Computed values

Rh4SiB (space group C2/c) by r2SCAN => mean net atomic charge of Rh from Bader analysis -0.35 e, mean net atomic charge of Si from Bader analysis 1.23 e, mean net atomic charge of B from Bader analysis 0.17 e
Ba1 Ca1 In2 Sn2 (space group P-3m1), 119Sn Mössbauer effect by r2SCAN => isomer shift (IS) at the Sn site relative to CaSnO3 or SnO2 2.00 mm/s, Sn quadrupole splitting -0.17 mm/s, EFG Vzz (Sn) 2.08 ×10²¹ V/m², quadrupole asymmetry parameter for tin 0.00
Cl6 Hg1 Ir1 Tl1 (space group P312) by r²SCAN+rVV10 => centre of gravity of the occupied Ir 5d states with respect to the top of the valence band -2.37 eV, Cl 3p PDOS per atom integrated over occupied states 5.4, centre of gravity of the occupied Cl 3p states with respect to the top of the valence band -3.18 eV
Cs2 O12 Te1 W3 (space group P6_3) by r2SCAN => shear modulus of elasticity 29.6 GPa, Young's modulus 75.7 GPa, Poisson ratio 0.28, density 6.45 g/cm3, bulk modulus 45.7 GPa, elastic anisotropy index Aᵁ 1.8
MnTeO2 (space group R-3m) by r²SCAN+U => Re εr at 633 nm wavelength -9.8, imaginary dielectric function ε2(633 nm) 7.3
Ba2 Np1 O6 V1 (space group C2/m) by r²SCAN+U => energy above the ground-state hull 58 meV atom⁻¹, density 7.51 g/cm3
F8 Li2 Y1 Zr1 (space group I-4) by r2SCAN => computed energy band gap 1.40 eV
SrLaPd4 (space group F-43m) by r2SCAN => lightness (L*) 77, CIELAB a* (+ red, − green) 6, colour coordinate b* 7, CIELAB chroma 9
Al1 Co1 Ga1 O4 (space group P4_1) by r²SCAN+U => separation of the two highest valence bands in the VBM spin channel 0.00 eV
CsRbSrI4 (space group I4mm) by r²SCAN+rVV10 => hole eff. mass (ab plane) 3.6 mₑ, c-axis hole effective mass 1.9 mₑ
Ca1 Ir1 Si2 (space group Cmcm) by r2SCAN => maximum ρλ over the transport axes 27.4 ×10⁻¹⁶ Ω m²
Cu1 Ga1 La2 Se5 (space group Cmc2_1) by r²SCAN+rVV10 => hole eff. mass (b direction) 0.52 mₑ, hole effective mass along the a axis 1.0 mₑ, c-axis hole effective mass 1.8 mₑ